Simulation summary

Pt<sub>3</sub>SeS<sub>3</sub>Te<sub>2</sub> (space group P3m1), P3m1-ordered, unlike-pair fraction 17%; PET-OMAD-S (machine-learned potential) (remark: doubtful: it includes the strain energy of another functional's geometry); relative energy taking the P3m1 atomic ordering with 33% unlike-species pairs as zero 5.603 meV/atom
Zr<sub>3</sub>S<sub>2</sub>Se<sub>2</sub>Te<sub>2</sub> (space group P-3m1), P-3m1-ordered, unlike-pair fraction 17%; TM (remark: doubtful: it includes the strain energy of another functional's geometry); relative energy taking the P3m1 atomic ordering with 33% unlike-species pairs as zero 1.565 meV/atom
Ga3PAsSb (space group P3m1), P3m1 order with 17% unlike pairs; PET-MAD-S 1.6 (machine-learned potential); relative energy taking the P3m1 atomic ordering with 33% unlike-species pairs as zero 1.063 meV/atom
LiGeBiSe<sub>3</sub> (space group Pm); PBEsol; relative energy taking the P3m1 atomic ordering with 33% unlike-species pairs as zero 18.27 meV/atom
FeCoRuGe (space group P3m1), P3m1-ordered, unlike-pair fraction 67%; HSE06 (remark: doubtful: it includes the strain energy of another functional's geometry); relative energy taking the P3m1 atomic ordering with 33% unlike-species pairs as zero -4.456 meV/atom